Simulation summary

We ran LAK on r2SCAN geometries on the 4H polytype of SiC (P6₃mc) in which phosphorus occupies 0.781% of the silicon sites (3.8×10²⁰ dopants per cm³) (neutral dopant in a periodic supercell, quasi-cubic site with 4 C neighbors, undoped r2SCAN lattice parameters, 3m site symmetry, without SOC) (remark: not checked against measurements; another form is close in energy, and other methods may prefer it) and found that its shift of the valence band edge on doping (aligned at the host's cores) is -0.012 eV, its spectral weight kept by the valence band edge is 99 %, its share of the valence band edge on P is 0.1 %, its shift of the conduction band edge on doping (aligned at the host's cores) is -0.038 eV, its spectral weight kept by the conduction band edge is 94 % and its share of the conduction band edge on P is 2.0 %.
We ran LAK on r2SCAN geometries on the 4H polytype of SiC (P6₃mc) in which aluminum occupies 1.56% of the silicon sites (7.6×10²⁰ dopants per cm³) (periodic neutral impurity centers of 3m symmetry, hexagonal site with a first shell of 4 C, pristine r2SCAN lattice vectors, non-SOC calculation) (remark: not checked against measurements; another form is close in energy, and other methods may prefer it) and found that its shift of the valence band edge on doping (aligned at the host's cores) is 0.070 eV, its spectral weight kept by the valence band edge is 91 %, its share of the valence band edge on Al is 1.6 %, its shift of the conduction band edge on doping (aligned at the host's cores) is 0.040 eV, its spectral weight kept by the conduction band edge is 99 % and its share of the conduction band edge on Al is 0.5 %.
When heavily doped InGaZnO4 (R3m) in which 3.1×10²¹ niobium atoms per cm³ replace 25% of the gallium atoms (Ga and Zn ordered into separate layers, periodic C1h impurity centers in the neutral charge state, lattice vectors from r2SCAN before doping, SOC off) is calculated with HSE06 on r2SCAN geometries (remark: not checked against measurements; another form is close in energy, and other methods may prefer it), the shift of the valence band edge on doping (aligned at the host's cores) is -0.125 eV, the spectral weight kept by the valence band edge is 93 %, the share of the valence band edge on Nb is 0.8 %, the spin splitting of the valence band edge (minority minus majority) is 0.035 eV, the shift of the conduction band edge on doping (aligned at the host's cores) is -0.181 eV and the spectral weight kept by the conduction band edge is 89 %.
When In2O3 (Ia-3) with Lu on 6.25% of the In sites (1.9×10²¹ cm⁻³) (periodic array of neutral dopants, site beside 6 O, at the undoped r2SCAN lattice, site symmetry 2, no spin-orbit coupling) is calculated with TASK on r2SCAN geometries (remark: not checked against measurements; another form is close in energy, and other methods may prefer it), the shift of the valence band edge on doping (aligned at the host's cores) is -0.024 eV, the spectral weight kept by the valence band edge is 94 %, the share of the valence band edge on Lu is 0.2 %, the shift of the conduction band edge on doping (aligned at the host's cores) is 0.179 eV, the spectral weight kept by the conduction band edge is 97 % and the share of the conduction band edge on Lu is 1.7 %.
When antimony-doped 3C-SiC (F-43m) with [Sb_C] = 4.5×10²⁰ cm⁻³ (0.926% of that sublattice) (periodically repeated neutral dopants, lattice constants fixed at the undoped r2SCAN values, no SOC) is calculated with LAK on r2SCAN geometries (remark: not checked against measurements), the shift of the valence band edge on doping (aligned at the host's cores) is 0.175 eV, the spectral weight kept by the valence band edge is 50 %, the share of the valence band edge on Sb is 19 %, the shift of the conduction band edge on doping (aligned at the host's cores) is -0.070 eV, the spectral weight kept by the conduction band edge is 98 % and the share of the conduction band edge on Sb is 1.8 %.
We ran LAK on r2SCAN geometries on the 4H polytype of SiC (P6₃mc) in which boron occupies 0.781% of the silicon sites (3.8×10²⁰ dopants per cm³) (periodic neutral impurity centers of 3m symmetry, hexagonal site with a first shell of 4 C, pristine r2SCAN lattice vectors, non-SOC calculation) (remark: not checked against measurements; another form is close in energy, and other methods may prefer it) and found that its shift of the valence band edge on doping (aligned at the host's cores) is 0.084 eV, its spectral weight kept by the valence band edge is 83 %, its share of the valence band edge on B is 1.2 %, its shift of the conduction band edge on doping (aligned at the host's cores) is 0.026 eV, its spectral weight kept by the conduction band edge is 99 % and its share of the conduction band edge on B is 0.1 %.
We ran DFT-r2SCAN on Ge (Fd-3m) doped with 1.85 at.% substitutional Sb (8.1×10²⁰ cm⁻³) (periodic charge-neutral doping, pristine r2SCAN lattice constants, SOC not included, using the L-valley conduction band edge) (remark: not checked against measurements) and found that its shift of the valence band edge on doping (aligned at the host's cores) is -0.060 eV, its spectral weight kept by the valence band edge is 99 %, its share of the valence band edge on Sb is 2.7 %, its shift of the conduction band edge on doping (aligned at the host's cores) is -0.061 eV, its spectral weight kept by the conduction band edge is 99 % and its share of the conduction band edge on Sb is 3.3 %.
We ran TASK on r2SCAN geometries on F-43m GaAs containing 3.4×10²⁰ cm⁻³ of C_Ga defects (1.56% of Ga sites) (periodically repeated neutral dopants, lattice constants fixed at the undoped r2SCAN values, no SOC) (remark: not checked against measurements) and found that its shift of the valence band edge on doping (aligned at the host's cores) is -0.009 eV, its spectral weight kept by the valence band edge is 98 % and its share of the valence band edge on C is 0.2 %.